Calculated properties

[TASK on r2SCAN geometries] AlSb (F-43m) with C on 6.25% of the Al sites (1.1×10²¹ cm⁻³), periodic array of neutral dopants, at the undoped r2SCAN+rVV10 lattice, no spin-orbit coupling (remark: not checked against measurements): shift of the lowest majority-spin component of the split CBM relative to the undoped CBM = -0.091 eV, spectral weight of the lowest majority-spin level of the split conduction band minimum = 73 %, energy shift upon doping of the second-lowest majority-spin level of the split conduction band minimum = 0.339 eV, spectral weight of level 2 (second-lowest in energy) of the split conduction band edge, majority spin = 14 %
[ωB97X-D3(BJ)] the transition state of the gas-phase reaction HfCl4 + Si(OH)3(Si(OH)3) → Hf(Si(OH)3)Cl3 + SiCl(OH)3, singlet path; second reactant: a molecular model of an oxygen vacancy, which is an Si-Si bond; surface modeled: silica (remark: another of the model's groups binds in the highest saddle, which may lie too low): breaking hafnium–chlorine bond distance = 3.26 Å, MBO(Hf–Cl) for the breaking bond = 0.11, breaking Si–Si bond length = 3.26 Å, Mayer BO (Si-Si, breaking) = 0.09, r_Hf–Si (forming bond) = 2.65 Å, Mayer bond order between the bond-forming Hf and Si atoms = 0.83
[ωB97M-V/SMD//B3LYP-D4] aqueous AlCl2(H2O)-PH2 + H3PO4 reaction (Al–P cleavage, AlP cluster model), explicit solvation by 3 further H2O, 1 mol dm⁻³ etchant, mechanism in which the metal first coordinates the new ligand (remark: this method missed its lab check; the vibrations don't confirm a saddle; includes the metal's uptake of water; the metal may hold too few waters): electronic energy change from the separated reactants to the second transition state, in which a new Al–O bond is formed = -104.9 kJ/mol
[r²SCAN] 4H-CSi, Si-site vacancy neighboring a F interstitial (V_Si–F_i), most stable geometry for each charge state (remark: not checked against measurements): lowest principal elastic dipole moment at charge -2 and E_F = E_v (positive sign: defect expands the lattice) = 7.3 eV, median eigenvalue of P_ij for q = -2 and E_F = E_v (positive = lattice expansion) = 10.2 eV, elastic dipole tensor, max. principal value (q = -2, E_F at VBM, > 0 for expansion) = 19.6 eV
[binary-encounter-Bethe (BEB) theory on G0W0 levels//ωB97X-D3(BJ)] gaseous NC4H8, name: the neutral radical of the pyrrolidino ligand (remark: not checked against measurements): total ionization cross section at an incident electron energy of 70 eV = 13.0 Å², total ionization cross section at an incident electron energy of 100 eV = 12.7 Å², total ionization cross section at an incident electron energy of 200 eV = 10.1 Å², total ionization cross section at an incident electron energy of 500 eV = 5.92 Å², total ionization cross section at an incident electron energy of 1000 eV = 3.59 Å²
[HSE] zircon (O4SiZr), P incorporated on the Si sublattice neighboring an O-site vacancy (P_Si–V_O), most stable geometry for each charge state (remark: the spin is unsure; not checked against measurements): V_rel (q = -1, E_F = VBM) = -1.0 Å³, V_rel (q = -1, E_F = CBM) = -5.4 Å³, linear strain dependence of the formation energy under in-plane biaxial tension on (001), defect charge -1, Fermi level pinned at the valence band edge = 54 meV/%, strain derivative of the defect formation energy for uniaxial stress along [100] (tensile strain positive), charge state -1, E_F at the VBM, minimum over defect orientations = 16 meV/%, strain coefficient of the formation energy (tension positive) for uniaxial loading along [100] with free lateral relaxation, most positive over orientations, charge -1, Fermi level at E_V = 36 meV/%
[HSE06 on r2SCAN geometries] amorphous ternary oxide containing gallium and zinc in a mole ratio of 1 to 1, Ga atom (bonded to 4 O; 1.63 Å from the defect) at an O vacancy (charge +2; the missing O was bonded to 2 Ga and 1 Zn; nearest metals Ga at 1.6 Å, Ga at 2.0 Å, Zn at 2.0 Å, Zn at 3.0 Å and Zn at 3.4 Å) (remark: such values missed their lab check; a learned potential made the glass; includes a lasting rearrangement of the glass): quadrupole interaction constant C_Q of the ⁷¹Ga nucleus = 16.4 MHz
[ωB97M-V/SMD//B3LYP-D4] the fourth transition state in the aqueous cleavage of the Si-O bond of SiF3-OGa(OH)2(H2O) (a cluster model of a silicate of Ga) by HF2⁻, 3 further explicit waters, etchant at 1 mol/L, associative path; at this point: 3 H transfers: Wiberg bond index of the Si–O bond to the leaving group = 0.32, intrinsic atomic orbital partial charge on the central silicon atom = 2.02 e, IAO partial charge of the leaving oxygen atom = -0.71 e